Q: What does DFT-r2SCAN give for Ca8PdSn2 in C2/m, monoclinic?
A: The minimum calcium–palladium bond distance d_min is 2.99 Å and the minimum calcium–tin bond distance d_min is 3.21 Å.

Task: estimate the r2SCAN+U+rVV10 result for Mg5MnCl12 in C2/m, monoclinic.
Answer: minimum magnesium–chlorine bond distance d_min 2.50 Å and minimum manganese–chlorine bond distance d_min 2.54 Å

Q: What does DFT-r2SCAN give for Am2AlH7 in C2/c, monoclinic?
A: The minimum aluminum–hydrogen bond distance d_min is 1.71 Å and the minimum americium–hydrogen bond distance d_min is 2.33 Å.

Q: What does DFT-r2SCAN give for La3Pt2Ge3 in Cmcm, orthorhombic?
A: The first-neighbor distance r(Ge–Ge) is 2.49 Å, the minimum platinum–germanium bond distance d_min is 2.55 Å, the minimum lanthanum–platinum bond distance d_min is 3.09 Å and the minimum lanthanum–germanium bond distance d_min is 3.15 Å.